{"compound": "AuCuBr6", "space_group": "R-3", "method": "r2SCAN meta-GGA", "a-axis lattice constant [Å]": 6.577, "c lattice constant [Å]": 17.25, "ρ_calc [g cm⁻³]": 5.704, "average nearest-neighbor distance [Å]": 2.542, "d_min(Au–first shell) [Å]": 2.575, "maximum distance from Au to its first-shell neighbors [Å]": 2.575}
{"compound": "Fe3Co3Ni", "space_group": "I4mm", "system": "+2.4% biaxial strain in the (110) plane", "method": "r2SCAN meta-GGA", "a-axis lattice constant [Å]": 2.463, "c lattice constant [Å]": 26.11, "ρ_calc [g cm⁻³]": 8.469, "average nearest-neighbor distance [Å]": 2.454, "d_min(Fe–first shell) [Å]": 2.463, "maximum distance from Fe to its first-shell neighbors [Å]": 2.686}
{"compound": "SrPd5Ga2", "space_group": "Immm", "method": "r2SCAN meta-GGA", "a-axis lattice constant [Å]": 3.987, "lattice parameter b [Å]": 7.077, "c lattice constant [Å]": 10.13, "ρ_calc [g cm⁻³]": 8.818, "average nearest-neighbor distance [Å]": 2.547, "d_min(Sr–first shell) [Å]": 3.295}
{"compound": "FeCoB2", "space_group": "Amm2", "system": "(100)-plane biaxial strain: +1%", "method": "DFT (PBEsol)", "a-axis lattice constant [Å]": 2.967, "lattice parameter b [Å]": 2.859, "c lattice constant [Å]": 7.328, "ρ_calc [g cm⁻³]": 7.286, "average nearest-neighbor distance [Å]": 1.964, "d_min(Co–first shell) [Å]": 2.102}